DFT results

Crystal	Space group	Theory	Remark	Result	lab value
layered alpha-lithium aluminium oxide	-	r2SCAN shifted to the HSE06 gap	-	n(0) 1.67; electronic contribution to the dielectric constant 2.80; RI at 589 nm 1.68; Δn(λ → ∞) 0.020; birefringence at a wavelength of 589 nm 0.020; Abbe number 89	LiAlO2 (phase not stated): refractive index = 1.606 (at 589 nm, along c)
monoclinic CsNpTe2Cl	P21/m, monoclinic	r2SCAN+rVV10	-	effective mass of electrons along the crystallographic b axis 3.3 m_e; effective mass m_n* for electrons 3° away from the c axis 36 m_e	-
tetragonal CsTlSeO4	I-4, tetragonal	r2SCAN+rVV10 shifted to the HSE06 gap	-	ordinary index n_o at 589 nm (E ⊥ c) 1.68; n_c(589 nm) 1.66	-
Cs3Ba2NpSe6	C2/m	r2SCAN+rVV10	-	magnetic moment per atom 0.0 μB/atom	-
triclinic K3NpZr2Te6	P-1, triclinic	r2SCAN+rVV10	-	DOS at the Fermi level 0.30 per eV per atom	-
Sr3Ag4Ga2	C2/m	r2SCAN meta-GGA	-	real part of the dielectric function at 633 nm -8.4; ε_2 at 633 nm 14	-
Sc5Pd2	Ibam	r2SCAN meta-GGA	-	reflectivity (450 nm) 43 %; reflectivity (550 nm) 48 %; reflectivity (633 nm) 53 %; reflectivity (650 nm) 54 %	-
monoclinic Ba2Pd6PtSb	C2/m, monoclinic	r2SCAN meta-GGA	-	L* 77; redness (a*) 0.00; b* value 0.00; chroma C* 0.00	-
rhombohedral K4La3PrSe8	R-3m, rhombohedral	r2SCAN+rVV10	4f levels left out	computed electronic band gap 2.5 eV	-
PdRhTe4	P2/m	r2SCAN+rVV10	-	shear modulus 28.5 GPa; Young's modulus 73.9 GPa; transverse contraction ratio 0.30; ρ 8.19 g/cm³; bulk modulus B 56.3 GPa; A_U 0.90	-
orthorhombic LaIrAl2	Cmcm, orthorhombic	r2SCAN meta-GGA	-	mean Bader effective charge Q_B of La 1.42 e; mean Bader effective charge Q_B of Ir -4.02 e; mean Bader effective charge Q_B of Al 1.30 e	-
TiV2W	Fm-3m	r2SCAN meta-GGA	-	unscreened Drude plasma frequency ħω_p 5.71 eV; lowest-energy plasmon 10.46 eV; fraction of incident sunlight absorbed by an opaque specimen 41 %; VLT (10 nm film) 22 %; average interband dielectric loss factor ε″ over the 800–2500 nm band 31	-
Rb3Co(CN)6	P21/c	r2SCAN meta-GGA	-	V/N 20 Å³/atom	-
cubic La12Co6Ga	Im-3, cubic	r2SCAN meta-GGA	-	modulus of the cobalt nuclear quadrupole coupling e²Qq/h 32.1 MHz; highest NQR transition frequency for Co 6.88 MHz; main component V_zz of the EFG tensor at Ga -0.06 ×10²¹ V/m²; EFG asymmetry parameter η at the Ga site 0.02; modulus of the gallium nuclear quadrupole coupling e²Qq/h 0.262 MHz; highest NQR transition frequency for Ga 0.131 MHz	-
tetragonal RuRh6Pt	P4/mmm, tetragonal	r2SCAN meta-GGA	-	shear modulus 163 GPa; Young's modulus 411 GPa; transverse contraction ratio 0.26; ρ 13.7 g/cm³; bulk modulus B 288 GPa; A_U 0.25	-
triclinic NbSeSBr2	P-1, triclinic	r2SCAN+rVV10	-	formation energy -1.0 eV per atom	-